[r2SCAN, initial state alone] TlPb3Se3F in P3m1, trigonal, element: Pb: mean initial-state estimate of the Pb 4f7/2 binding energy = 136.72 eV, range of the initial-state estimates of Pb 4f7/2 over the sites = 0.07 eV